Q: What does HISS give for an interstitial water molecule (undissociated or as an OH pair) in a-InGaZnO₄ (at a site beside a void where it rests at charge 0 as two hydroxyls, with O bonded to Zn at 2.01 Å, Zn at 2.06 Å, In at 2.20 Å, and O bonded to Ga at 2.02 Å, In at 2.12 Å, Fermi level at the conduction band minimum, against water vapour) (remark: a learned potential made the glass; not checked against measurements, and a related check on crystals missed; without dispersion; one site in one model)?
A: The formation energy (charge 0) is -0.85 eV.

Task: estimate the HSE06 result for an O vacancy near the interface of amorphous HfO2 on amorphous In3GaZn2O8 (1.2 Å into the amorphous HfO2 from interface 2, at a site bonded to 3 Hf, Fermi level at the VBM of amorphous In3GaZn2O8, against O2 molecules) (remark: one site in one model; the defect moves or rebonds away from this site; a lower structure may be missing; not checked against measurements).
Answer: formation energy (charge +2) -2.61 eV

Q: What does rev-vdW-DF2 give for SiClCH₃ adsorbed on the (10-12) facet of NbSi₂ with Si as the terminating layer (remark: this method missed its lab check)?
A: The formation energy (against CH4(g), SiH4(g), HCl(g) and H2(g)) is -1.22 eV.

Q: What does HISS give for O-site F in amorphous In-Zn mixed oxide ([In]:[Zn] = 1:5) (O site with initial bond lengths O–Zn 2.02, 2.04, 2.05 Å and O–In 2.30 Å, Fermi level at the CBM, chemical potentials from ½F₂ and ½O₂) (remark: a learned potential made the glass; not checked against measurements; one site in one model)?
A: The formation energy (charge +1) is -0.70 eV.

Q: What does rev-vdW-DF2 give for COH adsorbed on Ru(0001) (remark: this method missed its lab check)?
A: The formation energy (against CH4(g), H2O(g) and H2(g)) is 0.85 eV.

Task: estimate the rev-vdW-DF2 result for CH3C(CH)CH2 adsorbed on Mo(110) (remark: this method missed its lab check).
Answer: formation energy (against CH4(g) and H2(g)) 1.84 eV

Task: estimate the RPBE//rev-vdW-DF2 result for CNH adsorbed on Si-terminated ZrSi2(021) (axes c < a < b) (remark: the same calculation in rev-vdW-DF2 missed its lab check).
Answer: formation energy (against CH4(g), NH3(g) and H2(g)) 2.60 eV

Q: What does rev-vdW-DF2 give for P2 adsorbed on Al/Ni-terminated NiAl(110) (remark: this method missed its lab check; some starts fell apart, so it may be short-lived)?
A: The formation energy (against PH3(g) and H2(g)) is -1.58 eV.

Task: estimate the rev-vdW-DF2 result for PH* on Co/Si-terminated CoSi(100) (remark: this method missed its lab check; some starts fell apart, so it may be short-lived).
Answer: formation energy (against PH3(g) and H2(g)) -1.14 eV

Q: What does DD-PBE0 give for a single O₂ molecule in an interstitial position in amorphous 1:1 In-Zn oxide (at a site beside a void where it rests at charge 0 as a triplet O2 molecule, with O bonded to In at 2.39 Å, and O bonded to In at 2.64 Å, Fermi level at the conduction band minimum, against O2 gas) (remark: a learned potential made the glass; not checked against measurements, and a related check on crystals missed; without dispersion; one site in one model)?
A: The formation energy (charge 0) is 1.66 eV, the formation energy (charge -1) is 0.73 eV and the formation energy (charge -2) is 0.05 eV.

Task: estimate the HISS result for an O vacancy near the interface of amorphous SiO2 on amorphous InGaZnO4 (model 2) (5.7 Å into the amorphous SiO2 from interface 2, at a site bonded to 2 Si, Fermi level at the VBM of amorphous InGaZnO4, against O2 molecules) (remark: one site in one model; not checked against measurements).
Answer: formation energy (charge +2) 0.00 eV and formation energy (charge 0) 6.15 eV

Q: What does RPBE//rev-vdW-DF2 give for the CCHCHCHC(C)O adsorbate on Ir(211) (remark: the same calculation in rev-vdW-DF2 missed its lab check)?
A: The formation energy (against CH4(g), H2O(g) and H2(g)) is 8.30 eV.

Task: estimate the HSE06 result for H interstitial near the o-Hf₀.₅Zr₀.₅O₂(100)/a-SiO₂ interface (4.1 Å into the orthorhombic Hf0.5Zr0.5O2 from interface 1, bonded to 1 O at charge +1, bonded to 1 Hf + 1 Zr at charge -1, Fermi level at the VBM of orthorhombic Hf0.5Zr0.5O2, against H2 molecules) (remark: one site in one model; not checked against measurements).
Answer: formation energy (charge +1) -2.74 eV and formation energy (charge -1) 5.08 eV

Q: What does rev-vdW-DF2 give for the CH₃NC(CH₃)(O)O adsorbate on Cu(111) (remark: this method missed its lab check; some starts fell apart, so it may be short-lived)?
A: The formation energy (against CH4(g), NH3(g), H2O(g) and H2(g)) is 4.50 eV.

Task: estimate the r2SCAN+rVV10//rev-vdW-DF2 result for CCOH adsorbed on Rh(211) (remark: the same calculation in rev-vdW-DF2 missed its lab check; the slab's lower magnetic state isn't used).
Answer: formation energy (against CH4(g), H2O(g) and H2(g)) 2.21 eV

Task: estimate the rev-vdW-DF2 result for the Ta(CH₃)₃(NH₃)Cl₂ adsorbate on an ε-TaN(10-11) slab with N termination (remark: this method missed its lab check; some starts fell apart, so it may be short-lived).
Answer: formation energy (against Ta(s), CH4(g), HCl(g), NH3(g) and H2(g)) -3.25 eV